First-principles data

## MnCoSe2 in P-4m2, No. 115, sheet, 4L
rVV10 results
remark: doubtful
work function: 4.42 eV